| Compound | Symmetry | System | Functional | Remark | Result | expt. |
|---|---|---|---|---|---|---|
| hexagonal Na2AgAuTe2 | #187 | - | PBEsol | - | lowest optical-branch frequency at the BZ center (negative for an imaginary mode) -25.19 1/cm | - |
| trigonal ditin trisulfide (Sn2S3) | #164 | - | LDA | - | heat of formation -0.5 eV atom⁻¹ | Sn2S3 (Pnma): formation enthalpy = -263.59 kJ/mol (298 K) |
| TaCr2Mn | F-43m | -1.2% biaxial strain in the (111) plane | HSE06 | - | lowest optical-branch frequency at the BZ center (negative for an imaginary mode) 215.4 1/cm | - |
| monoclinic indium antimonate (InSbO4) | #14 | - | PBEsol | doubtful | orientationally averaged electronic relative permittivity ε_r,∞ 4.795; orientationally averaged refractive index in the long-wavelength limit 2.190 | - |